Computed values

compound; space group; system; functional; remark; result
CuGeAsTe; R3m, No. 160; cell parameters taken from CuSiAsTe; LDA; -; "density of states within about 0.2 eV of the Fermi level 0.267 states/eV per atom; mean Fermi velocity 4.872 10⁵ m/s"
MoGaAs; P4/nmm; on the lattice of TaGaAs; LDA; -; density of states within about 0.2 eV of the Fermi level 0.223 states/eV per atom
Sr₂Mg₂HfScAu₄; C222, No. 21; cell parameters taken from Sr₂Mg₂HfScPt₄; optPBE-vdW; -; density of states within about 0.2 eV of the Fermi level 0.970 states/eV per atom
WPt₂; I4/mmm, No. 139; cell parameters taken from TaPt₂; r2SCAN-L; -; "density of states within about 0.2 eV of the Fermi level 0.674 states/eV per atom; mean Fermi velocity 2.139 10⁵ m/s"
TaAgAl; P4/nmm, No. 129; -; GGA-PBEsol; -; "density of states within about 0.2 eV of the Fermi level 0.477 states/eV per atom; shear modulus (Hill average) 51.35 GPa; Young's modulus (Hill average) 136.7 GPa; elastic constant C11 176.9 GPa; elastic constant C12 130.1 GPa; elastic constant C13 101.7 GPa"
Sc₄CS₂; Cmmm, No. 65; cell parameters taken from Y₄CS₂; r2SCAN+SOC; -; density of states within about 0.2 eV of the Fermi level 0.765 states/eV per atom
TiTa₂Mo₅; I4/mmm, No. 139; -; WC; doubtful: the average over energy may be far from the value at the Fermi level itself, and can even change the other way; density of states within about 0.2 eV of the Fermi level 0.780 states/eV per atom
Cu3S; Cmcm; -; vdW-DF-cx; -; density of states within about 0.2 eV of the Fermi level 0.338 states/eV per atom
ScCuSi; P6₃/mmc, No. 194; under biaxial strain of -1.6% in the (0001) plane; GGA-PBEsol; -; "density of states within about 0.2 eV of the Fermi level 0.471 states/eV per atom; energy relative to the unstrained cell 6.785 meV/atom; mean in-plane stress, positive in tension -4.303 GPa"
RuPt; Pm3̄m, No. 221; -; WC; -; "density of states within about 0.2 eV of the Fermi level 1.412 states/eV per atom; mean Fermi velocity 4.027 10⁵ m/s"
Sc₃CuIn₂Al₃; P6̄2m, No. 189; -; LDA+SOC; -; density of states within about 0.2 eV of the Fermi level 0.534 states/eV per atom
WRh; P4/mmm, No. 123; -; r²SCAN; -; "density of states within about 0.2 eV of the Fermi level 0.442 states/eV per atom; mean Fermi velocity 7.917 10⁵ m/s; Drude plasma energy (mean over directions) 7.237 eV; Drude plasma energy (in the basal plane) 7.447 eV; Drude plasma energy (along c) 6.800 eV; resistivity times mean free path, ρλ (mean over directions) 7.830 10⁻¹⁶ Ω m²"
TiVMoCo; F4̄3m, No. 216; -; SG4; -; "density of states within about 0.2 eV of the Fermi level 0.652 states/eV per atom; mean Fermi velocity 2.486 10⁵ m/s; shear modulus (Hill average) 100.1 GPa; Young's modulus (Hill average) 259.8 GPa; elastic constant C11 395.1 GPa; elastic constant C12 122.7 GPa"
SrMgZnGa₂; I4̄m2, No. 119; under 1 GPa pressure; HSE; -; density of states within about 0.2 eV of the Fermi level 0.380 states/eV per atom
HfRuNiSi₂; I4̄m2, No. 119; -; HSE; -; "density of states within about 0.2 eV of the Fermi level 0.322 states/eV per atom; shear modulus (Hill average) 106.9 GPa; Young's modulus (Hill average) 273.3 GPa; elastic constant C11 319.4 GPa; elastic constant C12 152.0 GPa; elastic constant C13 135.8 GPa"
TiFeCoSi; F4̄3m, No. 216; -; WC; -; "density of states within about 0.2 eV of the Fermi level 0.496 states/eV per atom; mean Fermi velocity 2.221 10⁵ m/s; spin polarisation near the Fermi level 97.17 %; largest spin moment on one atom 0.588 μB"
RhPt₃Zn₄; P4/mmm, No. 123; +4.5% shear deformation between [100] and [001]; WC; -; density of states within about 0.2 eV of the Fermi level 0.220 states/eV per atom
Mg2AgAu4; I4/mmm; -; HSEsol; -; density of states within about 0.2 eV of the Fermi level 0.281 states/eV per atom
Nb2Sn; Cmmm; -; r²SCAN; -; density of states within about 0.2 eV of the Fermi level 0.535 states/eV per atom
Ag₂Al; C2/c, No. 15; -; HSE; -; density of states within about 0.2 eV of the Fermi level 0.262 states/eV per atom
IrB; P4/nmm; -; rSCAN; -; "density of states within about 0.2 eV of the Fermi level 0.298 states/eV per atom; mean Fermi velocity 5.739 10⁵ m/s"
Sc₃ZnC; P6₃/m, No. 176; -; LDA; -; density of states within about 0.2 eV of the Fermi level 0.766 states/eV per atom
HfZr₂Cu; P4/mmm, No. 123; under biaxial strain of +1.6% in the (001) plane; r²SCAN; -; "density of states within about 0.2 eV of the Fermi level 0.876 states/eV per atom; mean Fermi velocity 2.846 10⁵ m/s; energy relative to the unstrained cell 4.628 meV/atom; mean in-plane stress, positive in tension 2.067 GPa"
YCu₂GeAs; I4mm, No. 107; -; r²SCAN; -; density of states within about 0.2 eV of the Fermi level 0.461 states/eV per atom